According to DFT (PBEsol), the InGaAl₃P₅(100) surface (Imm2, No. 44) (7.8 Å thick layer) has an electron affinity of 4.3 eV. According to hybrid DFT (HSE06), the point defect Al(Sn) (site 1 of 2) in CaRu₄Sn₆ (I4̄2m, No. 121) (substituted fraction x = 1/18) has a substitution energy of 0.4 eV. At the hybrid DFT (HSE06) level, Zn substituting for Nb in CrB-type NbB (Cmcm) (1 in 14) shows a density of states within about 0.4 eV of the Fermi level of 0.214 states/eV per atom. At the hybrid DFT (HSE06) level, the PdCu₅(100) surface (Cmmm, No. 65) (5.5 Å thick layer) shows a density of states within about 0.2 eV of the Fermi level of 0.272 states/eV per atom.